DFT results

Within r²SCAN+rVV10, Pca2₁ HfO2 with Al on 6.25% and W on 3.12% of the cation sites (no applied stress, random alloy modelled by one Hf29Al2WO64 SQS, single-domain, axis convention: 1 the longest axis, 3 parallel to P on the fluorite-referenced branch) (remark: not checked against measurements; uncertain, as one strain is very soft) is found to have a piezoelectric constant d33 of -2.2 pm/V, a piezoelectric constant d31 of -6.4 pm/V, a piezoelectric constant d32 of -1.8 pm/V, a piezoelectric constant d15 of -5.4 pm/V and a piezoelectric constant d24 of 7.4 pm/V.
Within LDA, Pca2₁ Hf0.5Zr0.5O2 with Ca on 3.12% and Ta on 6.25% of the cation sites (no applied stress, random alloy modelled by one Zr15Hf14Ta2CaO64 SQS, single-domain, axis convention: 1 the longest axis, 3 parallel to P on the fluorite-referenced branch) (remark: not checked against measurements) is found to have a piezoelectric constant d33 of -2.9 pm/V, a piezoelectric constant d31 of -1.2 pm/V, a piezoelectric constant d32 of -2.3 pm/V, a piezoelectric constant d15 of -1.5 pm/V, a piezoelectric constant d24 of 8.7 pm/V and a piezoelectric constant d33,f of a clamped film (along c) of -4.15 pm/V.
polar o-phase HfO2 (Pca2_1) doped with Ca on 3.12% of cation sites, with 1.56% of the O sites vacant for charge compensation and a further 1.56% vacant uncompensated (no applied stress, random alloy modelled by one Hf31CaO62 SQS, single-domain, axis convention: 1 the longest axis, 3 parallel to P on the fluorite-referenced branch) was studied in HSE06 (remark: not checked against measurements), where its piezoelectric constant d33 equals -1.7 pm/V, its piezoelectric constant d31 equals -3.0 pm/V, its piezoelectric constant d32 equals -1.6 pm/V, its piezoelectric constant d15 equals -3.0 pm/V, its piezoelectric constant d24 equals 5.8 pm/V and its piezoelectric constant d33,f of a clamped film (along c) equals -3.06 pm/V.
Within LDA, polar orthorhombic (Pca21) ZrO2 with Sc on 6.25% of the cation sites and W on 3.12% of the cation sites (stress-free, one quasi-random Zr29Sc2WO64 cell, single domain, axis 1 the long one and 3 along the polarization as counted from fluorite) (remark: not checked against measurements) is found to have a piezoelectric constant d33 of -3.5 pm/V, a piezoelectric constant d31 of -1.5 pm/V, a piezoelectric constant d32 of -2.8 pm/V, a piezoelectric constant d15 of -2.5 pm/V, a piezoelectric constant d24 of 9.0 pm/V and a piezoelectric constant d33,f of a clamped film (along c) of -4.95 pm/V.
polar orthorhombic (Pca21) Hf0.25Zr0.75O2 with Mg on 3.12% of the cation sites and compensating vacancies on 1.56% of the O sites (stress-free, one quasi-random Zr24Hf7MgO63 cell, single domain, axis 1 the long one and 3 along the polarization as counted from fluorite) was studied in r²SCAN (remark: not checked against measurements), where its piezoelectric constant d33 equals -1.4 pm/V, its piezoelectric constant d31 equals -3.8 pm/V, its piezoelectric constant d32 equals -2.8 pm/V, its piezoelectric constant d15 equals -3.8 pm/V, its piezoelectric constant d24 equals 8.4 pm/V and its piezoelectric constant d33,f of a clamped film (along c) equals -3.35 pm/V.
polar orthorhombic (Pca21) Hf0.5Zr0.5O2 with Ga on 6.25% of the cation sites and P on 6.25% of the cation sites (stress-free, one quasi-random Hf14Zr14Ga2P2O64 cell, single domain, axis 1 the long one and 3 along the polarization as counted from fluorite) was studied in GGA-PBEsol (remark: not checked against measurements; functionals disagree widely), where its piezoelectric constant d33 equals 0.7 pm/V and its piezoelectric constant d33,f of a clamped film (along c) equals -1.80 pm/V.
Within GGA-PBEsol, Pca2₁ HfO2 with Ca on 3.12% and Ta on 6.25% of the cation sites (no applied stress, random alloy modelled by one Hf29Ta2CaO64 SQS, single-domain, axis convention: 1 the longest axis, 3 parallel to P on the fluorite-referenced branch) (remark: not checked against measurements) is found to have a piezoelectric constant d33 of -1.9 pm/V, a piezoelectric constant d31 of -2.9 pm/V, a piezoelectric constant d32 of -1.8 pm/V, a piezoelectric constant d15 of -2.4 pm/V, a piezoelectric constant d24 of 7.9 pm/V and a piezoelectric constant d33,f of a clamped film (along c) of -3.43 pm/V.
Within r²SCAN, wurtzite ZnO with gallium substituted on 12.5% of cation sites and a compensating cation-vacancy concentration of 6.25% of cation sites (unstressed single-domain crystal, disorder represented by a single Zn39Ga6O48 quasirandom cell) (remark: the same calculation in r2SCAN+rVV10 missed its lab check) is found to have a piezoelectric constant d33 of 13.0 pm/V, a piezoelectric constant d31 of -5.7 pm/V, a piezoelectric constant d15 of -11.7 pm/V and a piezoelectric constant d33,f of a clamped film (along c) of 7.25 pm/V.